## PtTi₃N in #63
DFT-r2SCAN results
field gradient Vzz (N): -0.38 ×10²¹ V/m²
field gradient's asymmetry (N): 0.14
quadrupole coupling size (N): 0.186 MHz
highest NQR line (N): 0.146 MHz

## Pu₃NpRb₄O₁₂ in #139
r²SCAN+U results
sizes of spin moments (with spin-orbit coupling, Np): 0.99 μB

## MnPF in #2
DFT-r2SCAN results
magnetic moment: 0.00 μB/atom

## Ca₂TlNaBr₆ in #146
r²SCAN + spin-orbit coupling results
valence spin splitting: 24 meV
valence spin splitting coefficient α: 0.12 eV Å
conduction spin splitting: 31 meV
conduction spin splitting coefficient α: 0.29 eV Å